First-principles data

Crystal & Space group & System & Theory & Remark & Highest spin moment of any atom [μB] \\
\hline
monoclinic RhSeSO₈ & Cm, no. 8 & under an applied pressure of 4 GPa & r2SCAN+D3(BJ) & - & 0.569 \\
tetragonal Cs₂FeBrF₆ & I4/mmm, no. 139 & +2.4% [110] uniaxial strain & HSE12 & - & 4.363 \\
FeOI & P2/c & - & HSE06 hybrid DFT & - & 3.972 \\
rhombohedral BaOsF₆ (barium osmium fluoride) & R-3m, no. 166 & under an applied pressure of 2.5 GPa & DFT (PBEsol) & doubtful: the result may have an error that comes from the set-up or the analysis & 1.141 \\
Mg4NiO5 & C2/m & spins parallel & TASK & - & 1.655 \\
trigonal MnRe₂O₈ (manganese rhenium oxide) & P-3m1, no. 164 & under biaxial strain of +1.5% in the (0001) plane & DFT (PBEsol) & not the ground state & 4.674 \\
hexagonal U-Ni-Zn-Sn compound U₂NiZnSn₂ & P-6m2, no. 187 & under biaxial strain of +1% in the (0001) plane & DFT (PBEsol) & doubtful: the result may have an error that comes from the set-up or the analysis & 2.006 \\
rhombohedral CsOsF₆ (cesium osmium fluoride) & R-3m, no. 166 & +1% [1-100] uniaxial strain & DD-RSH-CAM & - & 2.560 \\